With r2SCAN, we obtain for alumina (R-3c, No. 167) (corundum-type structure, in biaxial tension in (0001), equal strains in the plane, free along its normal) (remark: past the first instability in r2SCAN) a ρv² of the softest acoustic branch as q → 0 (ε_biaxial = 16%) of -21.8 GPa.

Calculations on silicon (Fd-3m, No. 227) (in shear on (110) along [1-10], other stresses relaxed) with r2SCAN yield a ρv² of the slowest elastic wave under 28% shear strain of 7.9 GPa.

With r2SCAN, we obtain for carbon (Fd-3m, No. 227) (in tension along [210], other stresses relaxed) (remark: past the first instability in r2SCAN) a stiffness of the softest long-wavelength acoustic mode at a tensile strain of 20% of -4.6 GPa.

Calculations on nickel monoaluminide (Pm-3m, No. 221) (under a constant hydrostatic pressure of 4 GPa, in tension along [100], other stresses relaxed, stress and strain counted from the hydrostatic state) with r2SCAN yield a stiffness of the softest long-wavelength acoustic mode at a tensile strain of 35% of 10.0 GPa and a stiffness of the softest long-wavelength acoustic mode at a tensile strain of 37.5% of 0.2 GPa.

Calculations on rhodium (Fm-3m, No. 225) (in compression along [100], other stresses relaxed) with r2SCAN (remark: past the first instability in r2SCAN) yield a smallest eigenvalue ρv² of the acoustic tensor under 12% compressive strain of -3.8 GPa.

With r2SCAN, we obtain for tantalum (Im-3m, No. 229) (in uniaxial strain normal to (100), lateral lattice held) (remark: past the first instability in r2SCAN) a stiffness of the softest long-wavelength acoustic mode at a tensile strain of 21% of -6.0 GPa, a stiffness of the softest long-wavelength acoustic mode at a tensile strain of 24% of -14.4 GPa, a stiffness of the softest long-wavelength acoustic mode at a tensile strain of 27% of -20.2 GPa and a stiffness of the softest long-wavelength acoustic mode at a tensile strain of 42% of -11.4 GPa.

Calculations on copper (Fm-3m, No. 225) (in shear on (110) along [001], other stresses relaxed) with r2SCAN (remark: past the first instability in r2SCAN) yield a ρv² of the slowest elastic wave under 21% shear strain of -9.5 GPa and a ρv² of the slowest elastic wave under 24.5% shear strain of -16.4 GPa.

With r2SCAN, we obtain for lithium niobate (R3c, No. 161) (LiNbO3-type structure, in shear on (01-12) along [0-111], other stresses relaxed) a ρv² of the slowest elastic wave under 15.8% shear strain of 7.9 GPa.